Calculated properties

At the r2SCAN+rVV10 level, an isolated Mg adatom on Nb(110) shows an adatom–Nb bond length (shortest) at the most stable site of 2.89 Å, a height above the topmost atom of the clean surface at the most stable adsorption site of 2.33 Å and an absolute value of the Hirshfeld-projected spin moment on the adatom, most stable site of 0.00 μ_B.